DFT results

Compound, Space group, Case, Theory, HSE06 band gap with 50% exact exchange [eV]
Na5GaGe2 (sodium gallium germanide), "P2_1/m, no. 11", share: 50, HSE06 with 50% exact exchange, 0.88